Computed values

Calculations on a neutral Nb vacancy in NbNi2 (I4/mmm) (27-atom cell) with HISS yield a density of states within about 0.4 eV of the Fermi level of 0.488 states/eV per atom.